Simulation summary

| Formula | Symmetry | System | Theory | Remark | Result |
|---|---|---|---|---|---|
| wurtzite AlN | P63mc | interstitial N, charge -1, atom: Al with 4 N at 1.75 to 1.90 Å, 1.7 Å from the defect | r2SCAN | - | ground-state Bader charge of Al 2.38 e; change in Al Bader charge relative to the perfect crystal -0.02 e |
| HF on the (0001) face of β-Si3N4 with surface densities of 6.0 nm⁻² Cl and 6.0 nm⁻² NH | - | coverage 0.67 per nm², reacted: split into F (on Si) and HCl (with Cl from the surface, unbound), 1 F-H bond opened | r2SCAN+rVV10 | not checked against measurements; other products may be lower | reactive chemisorption energy, gas-phase reference (negative = exothermic) -0.85 eV |
| reaction Mo(acac)3(g) + 7/3 BH3(g) → Mo(s) + 7/3 BH2OC(CH3)(CHC(CH3)(O))(g) + 4/3 C2H4(g) + 2/3 CO2(g) + 5/6 H2(g) | - | acac: acetylacetonate | optB88-vdW//rev-vdW-DF2 | this method missed its lab check, putting depositions too far uphill | reaction energy from total electronic energies -2.40 eV; ΔrG at 200 °C, pi = 1 bar for every gas -3.64 eV; ΔrG at 300 °C, pi = 1 bar for every gas -3.90 eV; ΔrG at 400 °C, pi = 1 bar for every gas -4.16 eV |
| niobium subnitride | P-31m, trigonal | vacancy-mediated migration of nickel, Nb-site substitutional–vacancy pair, vacancy also on the Nb site | optB86b-vdW on r2SCAN geometries | not checked against measurements; activation energies built on it missed their lab check | in-plane migration barrier, (001) plane 2.87 eV; upper bound on the 3D migration barrier 2.93 eV; energy of the highest solute–vacancy exchange transition state above the lowest-energy solute–vacancy pair 1.43 eV |